DFT results

We ran r2SCAN+rVV10 with HSE06 band edges on P213 RhSi(100) on P42/mnm ZnF2(100) (remark: this method failed a lab check: a barrier's change between two metals on one substrate) and found that its n-type Schottky barrier is 1.61 eV and its p-type Schottky barrier is 4.54 eV. When Fm-3m VN(100) on P63/mmc WSe2(0001) is calculated with r2SCAN+rVV10 with HSE06 band edges (remark: this method failed a lab check: a barrier's change between two metals on one substrate), the n-type Schottky barrier is 0.29 eV and the p-type Schottky barrier is 1.12 eV. When hexagonal LaCu$_2$(10$\bar{1}$0)/rhombohedral InGaZnO$_4$(11$\bar{2}$0) is calculated with r2SCAN+rVV10 with HSE06 band edges (remark: this method failed a lab check: a barrier's change between two metals on one substrate), the n-type Schottky barrier is 0.11 eV and the p-type Schottky barrier is 2.88 eV. When F-43m AlAs(110) on Fm-3m Mg2Ge(111) is calculated with r2SCAN+rVV10 with HSE06 band edges, the VBO (film − the substrate) is -0.80 eV and the CBO (film − the substrate) is 0.76 eV.